{"formula": "pair of neutral Cl and Nb atoms in vacuum", "case": "lowest electronic state found, classical scattering by the repulsive part of the potential, by centre-of-mass energy", "xc": "scalar-relativistic PBE0", "remark": "not checked against measurements", "cross section for momentum transfer at an energy of 100 eV [Å²]": 3.98, "cross section for momentum transfer at an energy of 300 eV [Å²]": 2.42, "cross section for momentum transfer at an energy of 1000 eV [Å²]": 1.21, "cross section for momentum transfer at an energy of 3000 eV [Å²]": 0.580}
{"formula": "5-atom Co cluster on the Ta(110) surface", "case": "lowest form found, unreacted with the surface", "xc": "r²SCAN+rVV10", "remark": "this method missed its lab check; its magnetic state differs between methods; the reference is hcp Co, though this method puts fcc lower", "energy per metal atom referenced to the bulk phase of the metal [eV]": 0.18}
{"formula": "reaction Ti(CH3CH(CH3)O)2* → Ti(CH3CH(CH3)O)* + CH3CH(CH3)O* on Si-terminated C49-TiSi2(021) (axes a < c < b)", "xc": "harmonic transition-state theory on rev-vdW-DF2", "remark": "this method missed its lab check on barriers", "log10 of the site-normalized backward rate constant in s⁻¹ at unit coverages, 300 °C": 6.1}
{"formula": "Cr(CO)6 on a free-standing MoS2 monolayer", "case": "coverage 0.72 per nm², intact", "xc": "r²SCAN+rVV10", "remark": "not checked against measurements", "adsorption energy, negative when adsorption is favourable [eV]": -0.35}
{"formula": "electron-impact ion-pair formation from gas-phase IrI(CO) producing IrI⁻ and CO⁺", "xc": "PBE0-D3(BJ)//ωB97X-D3(BJ)", "remark": "not checked against measurements; a ground state's spin is unsure", "E_th (thermochemical, 0 K) [eV]": 14.71}
{"formula": "amorphous InGaZnO4 with a low mass density of 4.75 g cm⁻³", "case": "hydroxyl's O at interstitial H (charge -1; with two electrons trapped on metals)", "xc": "r²SCAN ΔSCF", "remark": "a learned potential made the glass; without the cell's charged background, about 0.2 eV higher per unit of positive charge; some sites may ionize in a larger cell; some sites include a lasting rearrangement of the glass; most sites are probably less stable than at charge +1", "mean O 1s binding energy of 32 sites minus that of all O atoms in the defect-free film [eV]": 1.08, "O 1s core-level shift (CLS) from the mean O 1s BE of the defect-free film, minimum across 32 sites [eV]": -0.10, "ΔBE(O 1s) relative to the O mean in the defect-free film (max of 32 sites) [eV]": 2.08, "O 1s core-level binding energy shift relative to the O average in the defect-free film, averaged over the 4 sites bonded to 2 In and 1 Zn [eV]": 1.28, "O 1s core-level binding energy shift relative to the O average in the defect-free film, averaged over the 6 sites bonded to 1 In and 1 Ga [eV]": 0.84, "site-averaged O 1s CLS in 1 In + 1 Ga + 1 Zn coordination (5 sites, site BE minus mean O BE in the defect-free film) [eV]": 1.44}
{"formula": "the reaction Mo(N(CH3)2)4(NH)* → Mo(HN(CH3)2)(N(CH3)2)3N* on Mo/N-terminated β-Mo2N(001)", "xc": "RPBE//rev-vdW-DF2", "remark": "this method puts whole depositions too far uphill", "ΔE_rxn (species adsorbed separately) [eV]": 0.55}
{"formula": "H3PO4-promoted aqueous-phase hydrolysis of the Si-N linkage in the Si(OH)3-NHBH2 cluster representing SiBN", "case": "3 further explicit waters, etchant at 1 mol/L, direct path with no adduct", "xc": "ωB97M-V/C-PCM//B3LYP-D4", "remark": "this method missed its lab check; ωB97M-V's Si-N barriers are far below those from measured etch rates", "Gibbs energy of activation at 25 °C taken as the largest increase from the reactants or any preceding minimum [kJ/mol]": 94.1, "log10(k_Eyring/s⁻¹) per bond at 25 °C with 1 mol/L etchant": -3.7}